DFT results

At the r²SCAN level, an O atom (bonded to 3 In and 1 Zn; 2.79 Å from the defect) at two interstitial H from a split H2 (charge 0; as one H on metal and a hydroxyl; the metals nearest to either H are Zn at 1.6 Å, Zn at 2.4 Å, In at 2.5 Å, Zn at 2.6 Å and In at 2.7 Å) in a-InZnO (In:Zn = 2:1) (remark: such values missed their lab check; a learned potential made the glass) shows a ¹⁷O quadrupolar coupling constant C_Q of 3.79 MHz and a η (EFG) of 0.26.

According to r²SCAN, an O atom (bonded to 1 In, 1 Ga and 1 Zn; 3.49 Å from the defect) at interstitial H (charge -1; as H on metal; nearest metals Ga at 1.6 Å, Ga at 2.3 Å, Ga at 2.5 Å, Ga at 2.7 Å and Ga at 3.0 Å) in amorphous In-Ga-Zn oxide (In:Ga:Zn = 2:3:1) (remark: such values missed their lab check; a learned potential made the glass; usually not the lowest form at this charge) has a ¹⁷O quadrupolar coupling constant C_Q of 4.82 MHz and a η (EFG) of 0.89.